Simulation summary

HSE06-D3//r2SCAN+rVV10 run on SiMe3Cl adsorbed on bare α-Al2O3(1-102), coverage 0.82 per nm², intact (remark: not checked against measurements; at best metastable, as a reacted form is lower in r2SCAN+rVV10) finished: adsorption energy E_ads (negative = exothermic) = -1.06 eV
DD-PBE0 on HSE06 geometries run on monoclinic hafnium(IV) oxide, pair made of Ti incorporated on the Hf sublattice and N incorporated on the O sublattice, charge +2, spin 1/2, on the O site with 3 Hf at a mean 2.08 Å, about C1 symmetry, nucleus: Ti with 6 O at 1.92 to 2.26 Å and 1 N at 2.01 Å, part of the defect, 2.01 Å from the atom with the most spin (remark: transition-metal guests' couplings missed their lab check; much of the isotropic part may be the PAW potential's error; the orbital term is left out, and may be large) finished: ⁴⁷Ti isotropic hyperfine coupling constant = 1.17 MHz
PBEsol on rescaled r2SCAN geometries run on TiTaN2 (I41/amd), F trapped at a vacancy of Ti, F next to 6 N and 2 Ta and 1 Ti (remark: not checked against measurements; the real crystal is probably full of vacancies, unlike this ideal one) finished: interstitial F–vacancy binding energy without zero-point correction (positive = attractive) = 1.96 eV, F–vacancy binding energy (relative to interstitial F, positive for attraction, with r2SCAN ZPE correction) = 1.96 eV
rev-vdW-DF2//r2SCAN+rVV10 run on α-cristobalite SiO2(101) with 4.9 single silanols per nm², reaction O-H* + Ti(OEt)4 → O-Ti(OEt)3* + EtOH (first ligand exchange), 1.63 nm² cell (remark: r2SCAN+rVV10 missed its lab check on barriers) finished: activation energy from the adsorbed state = 0.30 eV, transition-state energy relative to the separated reactants = -1.06 eV, reverse barrier height measured from the adsorbed product state = 0.44 eV, largest energy rise from any state to any later state along the reaction coordinate, including product desorption = 0.70 eV
dielectric-dependent r2SCAN hybrid on r2SCAN geometries run on Si (elemental silicon) (Fd-3m), Pt replacing Si at a full screw dislocation, Burgers vector 1/2⟨110⟩, line along ⟨110⟩, core structure: glide set, reconstructed with a double period, one defect per 15.4 Å of line (remark: the same calculation in r2SCAN missed its lab check) finished: dislocation binding energy of the defect with charge 0, positive if attractive = 1.58 eV
PBE0-D3(BJ)//ωB97X-D3(BJ) run on gas-phase Ru(cod)(CO)2 + Si2H6 oxidative addition yielding Ru(SiH3)2(cod)(CO)2, cod: 1,5-cyclooctadiene (remark: the same calculation in ωB97M-V missed its lab check on transition metals' reaction enthalpies) finished: molar reaction enthalpy ΔrH at T = 298 K = -164.0 kJ/mol
r2SCAN run on ScAl7N8 (Cm), Pd on Sc's site, an ordered alloy finished: Q_Bader(Pd), q = +3 = 1.07 e, Q_Bader(Pd), q = +2 = 0.98 e, Q_Bader(Pd), q = +1 = 0.86 e, Q_Bader(Pd), q = 0 = 0.73 e, Q_Bader(Pd), q = -1 = 0.53 e, Q_Bader(Pd), q = -2 = 0.14 e
r2SCAN-D4//ωB97X-D3(BJ) run on association complex formed by ScBr3 and SiH2I2 in the gas phase before they exchange ligands to yield ScBr2I and SiH2BrI, singlet (remark: not checked against measurements) finished: enthalpy relative to the separated reactants at 298 K = -67.6 kJ/mol
DD-PBE0 on HSE06 geometries run on AlN (aluminium nitride), pair made of Zn incorporated on the Al sublattice and Ga incorporated on the Al sublattice, charge 0, spin 1/2, about Cs symmetry, nucleus: Al with 4 N at 1.87 to 1.90 Å, 1.9 Å from the atom with the most spin, mean of 2 alike finished: quadrupole coupling constant CQ(²⁷Al) = 4.84 MHz, net spin within the atom's Voronoi cell = -0.002 electrons
HSE06 run on zinc substituting for aluminum near the interface of amorphous Al2O3 on amorphous InGaZn4O7, 0.9 Å into the amorphous Al2O3 from interface 2, at a site bonded to 5 O (remark: one site in one model; the glass itself may hold the carrier; involves a charge at which the stack's own anions bond to each other; not converged with the cell's size; this method missed its lab check) finished: ε(+1/0) − E_VBM, a-InGaZn4O7 = 0.78 eV, CTL (+1/0) depth below the a-InGaZn4O7 CBM = 1.69 eV, ε(+1/0) − E_VBM, a-Al2O3 = 0.83 eV, CTL (+1/0) depth below the a-Al2O3 CBM = 4.61 eV
r2SCAN+rVV10 run on bare Ge(111)-(2×2) surface with adatoms, reaction Si3H8(g) → Si3H7* + H* (dissociative adsorption; Si3H7 goes to the Ge rest atom and H to the Ge adatom) at an adatom and the nearest rest atom (bare Ge and bare Ge), 1.66 nm² cell finished: TS distance between the Si and Ge atoms that become bonded = 2.60 angstrom, TS distance between the H and Ge atoms that become bonded = 1.91 angstrom, transition-state interatomic distance of the Si–H bond broken in the reaction = 1.73 angstrom, lower limit of the transition-state imaginary frequency = 107 cm^-1
ωB97M-V//r2SCAN+rVV10 run on clean InAs(110), reaction Zn (adatom) + In (top layer) → Zn (top layer) + In (adatom) (incorporation of an adatom), 1.57 nm² cell (remark: not checked against measurements) finished: incorporation energy (negative if favorable) = -0.44 eV
r2SCAN run on amorphous Ga-Zn oxide (Ga:Zn = 2:1), Ga atom (bonded to 4 O; 3.51 Å from the defect) at interstitial H (charge -1; as a hydroxyl; nearest metals Ga at 2.4 Å, Zn at 2.7 Å, Ga at 2.8 Å, Ga at 3.0 Å and Ga at 3.0 Å) (remark: not checked against measurements; a learned potential made the glass; metals trap two of the electrons; without the cell's charged background, about 0.2 eV higher per unit of positive charge; with the core hole its sign may differ) finished: Ga 1s BE shift (initial state only) vs. mean Ga BE of the defect-free film = -0.25 eV, initial-state ΔBE(Ga 1s) vs. the same atom without the defect = -0.11 eV
LC-ωPBE-D3(BJ)/SMD//B3LYP-D4 run on the aqueous cleavage of the Si-O bond of Si(OSiH3)(OH)2-OSiH3 (a cluster model of SiO2) by H3PO4, 4 further explicit waters, etchant at 1 mol/L, associative path (remark: this method missed its lab check) finished: Δ‡G at 25 °C (greatest increase from the reactants or any preceding local minimum) = 66.4 kJ/mol, common logarithm of the transition-state theory (TST) rate per bond per second in 1 molar etchant at 25 °C = 1.2
rev-vdW-DF2 run on the reaction RuO(chd)* → Ru(chd)* + O* on Ru(10-15) precovered with 11.8 O per nm², 1.35 nm² cell, chd: 1,3-cyclohexadiene (remark: this method missed its lab check on clean surfaces' barriers; the layer rearranges into a higher form than its reference, and a lower one may exist; the search may have missed a lower arrangement of the layer; it binds differently on the clean surface) finished: change in transition-state energy from the clean surface, with both energies relative to the gas = 2.65 eV
r2SCAN run on H_i in a-In-Si-Zn-O (In:Si:Zn = 3:1:2), charge +1, as a hydroxyl whose O is bonded to In at 2.12 Å, In at 2.22 Å, In at 2.54 Å, with the next O 2.58 Å from H (remark: a learned potential made the glass; this method's wavenumbers just missed their lab check) finished: harmonic O–H stretch wavenumber = 3716 cm^-1, O–H bond length = 0.968 angstrom, Bader charge of H = 0.58 e
HSE06 run on 4H-carborundum (P6_3mc), pair made of B incorporated on the C sublattice and Al incorporated on the Si sublattice, 4H polytype, charge +1, spin 1/2, on the hexagonal site of Si and the quasi-cubic site of C, about Cs symmetry, nucleus: Si with 3 C at 1.86 to 1.90 Å and 1 B at 1.96 Å, 1.96 Å from the atom with the most spin, mean of 2 alike (remark: this charge is never the stable one; probably depends on the cell's size; the isotropic part lacks core polarization) finished: ²⁹Si HFC Axx (principal value of smallest magnitude) = -2.22 MHz, ²⁹Si A-tensor principal component of second-largest magnitude = 20.7 MHz, ²⁹Si HF tensor principal value Aii (largest in magnitude) = 21.7 MHz
HSE06 on r2SCAN geometries run on amorphous gallium-zinc oxide (1:2 Ga:Zn), H on metal at interstitial H (charge -1) (remark: such values missed their lab check, which had only other elements; a learned potential made the glass; some sites include a lasting rearrangement of the glass; most sites probably have a lower form) finished: average absolute quadrupolar coupling constant C_Q of H-2, 16 sites bonded to 2 Zn = 0.064 MHz
HSE06 ΔSCF on r2SCAN+rVV10 geometries run on clean β-Si3N4(10-10) surface, C atom (in C6H6N; bonded to N and 2 C) of reacted aniline (split into C6H6N (on Si) and H (on N)), coverage 0.76 per nm² (remark: its lab check passed, but had no case like this; other products may be lower; less sure, as electrons probably drifted into a level that the hole pulls down) finished: C 1s core ionization energy (relative to the vacuum level of the surface with no adsorbate, calibrated using one experimental peak) = 292.55 eV
r2SCAN+rVV10 run on isolated Ta atom on suspended single-layer h-BN containing a V_B, strained 2% biaxially in tension, at the transition state for passing through finished: vertical distance from the sheet midplane = 0.06 angstrom, Bader charge of Ta = 1.64 e, m_Hirshfeld(Ta) = 0.00 μB, M_tot = 0.0 μB, d_min(Ta–N) = 1.88 angstrom, d_min(Ta–B) = 2.66 angstrom
r2SCAN+rVV10 on rev-vdW-DF2 geometries run on bare β-Ga2O3(010), ordered monolayer of the amine C6H7N (R-NH2 → RNH2*, R = phenyl) (remark: not checked against measurements; the uncoated surface has a lower, rebuilt form; a small difference, which magnifies errors) finished: grafting energy per additional molecule between grafting densities of 1.46 and 2.91 nm⁻² (negative = favourable) = -1.8 eV, grafting energy per additional molecule between grafting densities of 2.91 and 4.37 nm⁻² (negative = favourable) = -1.7 eV
HSE06 run on ordered Hf0.5Zr0.5O2 (Pc), pair made of Al incorporated on the Zr sublattice and Al incorporated on the Zr sublattice, polar orthorhombic phase, Hf and Zr in alternate (001) planes, charge -1, spin 1/2, about C1 symmetry, nucleus: O with 1 Al at 2.04 Å, 1 Zr at 2.04 Å, 1 Hf at 2.14 Å and 1 O at 2.24 Å, 2.24 Å from the atom with the most spin (remark: this charge is never the stable one) finished: ¹⁷O hyperfine coupling (Axx + Ayy + Azz)/3 = -59.9 MHz, anisotropic part b of the ¹⁷O hyperfine interaction (A∥ = a_iso + 2b) = -35.4 MHz, ¹⁷O nuclear quadrupole coupling e²Qq/h = -2.43 MHz, EFG asymmetry parameter η = 0.56, net spin within the atom's Voronoi cell = 0.211 electrons, s contribution to the site's PAW-sphere spin magnetisation = 0.009 electrons
rev-vdW-DF2 run on the reaction CHCHCCHCHCHCCH* + O* → CHCHCCHCHCHCC* + OH* on Rh(100) (remark: not checked against measurements) finished: reaction energy E_rxn, non-interacting separate adsorbates = 0.18 eV
B3LYP-D4/C-PCM run on first intermediate in Si–O bond rupture by aqueous OH⁻ attack on a SiF3–OSi(OH)3 cluster representing SiO2, 2 further explicit waters, etchant at 1 mol/L, associative path; at this point: adduct finished: Si-O bond distance (bond to the leaving group) = 1.651 angstrom
PBEsol on HSE06 geometries run on zinc-blende Si0.5Ge0.5, pair made of a vacancy on the Si sublattice and Sn incorporated on the Ge sublattice, an ordered alloy, charge 0, spin 1, about C3v symmetry, nucleus: Si with 4 Ge at 2.39 to 2.41 Å, 2.4 Å from the atom with the most spin, mean of 6 alike (remark: the ground state is unsure; probably depends on the cell's size; the isotropic part lacks core polarization) finished: ²⁹Si isotropic hyperfine coupling constant = -4.30 MHz, A_dip(²⁹Si) (A∥ = A_iso + 2A_dip) = -2.03 MHz
r2SCAN run on zircon-type hafnium(IV) silicate, pair made of P incorporated on the Si sublattice and Al incorporated on the Si sublattice, charge 0 finished: QTAIM charge of a single O atom 3.5 Å away from the defect centre = -1.42 e, ⟨q_Bader⟩ over 2 Hf atoms at 4.1 Å from the defect centre = 2.74 e, QTAIM charge of a single O atom 4.1 Å away from the defect centre = -1.49 e, QTAIM charge of a single O atom 4.2 Å away from the defect centre = -1.48 e
TASK on r2SCAN+rVV10 geometries run on short-circuited W(110)/Hf0.5Zr0.5O2(001)/W(110) capacitor with a polar Pca2_1 film, 8 cation planes thick, ordered alloy, bcc W strained to fit the film, abrupt single-domain model, polarization counted from cubic fluorite, with Ti in place of the metal of the electrode's first plane at its top interface, polarized away from the top interface (remark: the same calculation in HSE06 missed its lab check) finished: electron SBH at the interface on the tail side of the polarization vector = 1.44 eV, electron barrier height for polarization directed toward the interface = 2.41 eV, depth of the valence-band maximum below the electrode Fermi level (P away from the interface) = 3.93 eV, φBp at the interface where P points from the film into the electrode = 2.96 eV
r2SCAN ΔSCF on r2SCAN+rVV10 geometries run on bare W(110), surface W atom (bonded to 10 W, and to C and O of the adsorbate; level with the adsorbate-free surface's top heavy atom; one of 2 alike) beside the adsorbed product of the step Co(C5H5)(CO)* → Co(C5H5)* + CO* (earlier: CoCp(CO)2 dissociates at its bond to CO), coverage 0.88 per nm² (remark: its lab check passed, but had no case like this; the product may have lower forms) finished: W 4f7/2 core-level binding energy relative to EF (calibrated against one experimental peak) = 31.26 eV, EB(W 4f7/2) − EB(substrate W 4f7/2) = -0.13 eV, W 4f7/2 XPS shift due to initial-state effects, measured from the substrate's own peak = 0.02 eV, ΔBE_final(W 4f7/2) vs. substrate peak = -0.15 eV
r2SCAN run on amorphous indium-gallium oxide (3:1 In:Ga), O atom (bonded to 3 In; 3.56 Å from the defect) at interstitial H (charge -1; as H on metal; nearest metals In at 1.8 Å, In at 2.0 Å, Ga at 2.9 Å, In at 3.1 Å and In at 3.3 Å) (remark: such values missed their lab check; a learned potential made the glass; usually not the lowest form at this charge) finished: ¹⁷O C_Q = 5.88 MHz, EFG asymmetry parameter η = 0.43
HSE06 run on InGaZnO4 (indium gallium zinc oxide) (P2/m), pair made of W incorporated on the In sublattice and Li incorporated on the Zn sublattice, Ga and Zn ordered in rows, charge +1, spin 1/2, on the In site with 6 O at a mean 2.19 Å, about C1 symmetry, nucleus: O with 1 W at 2.04 Å, 1 Zn at 2.05 Å and 2 In at 2.19 to 2.24 Å, 2.04 Å from the atom with the most spin (remark: sensitive to the k-mesh) finished: p-projected spin magnetization within the atom's PAW sphere = 0.011 electrons
ωB97M-V//ωB97X-D3(BJ) run on gas-phase dissociation BCpMe2⁻ → BMe2⁻ + Cp (remark: not checked against measurements) finished: fragmentation energy at 0 K = 3.67 eV
HSE06 on r2SCAN+rVV10 geometries run on Pca2₁ HfO2 with 6.25% Lu on cation sites, compensated by vacancies on 1.56% of O sites, (111) film at 0% biaxial strain, one quasi-random Hf30Lu2O63 cell, uniform polarization reversal with the polar and spacer layers swapping roles finished: calculated band gap Eg (at the transition state) = 5.48 eV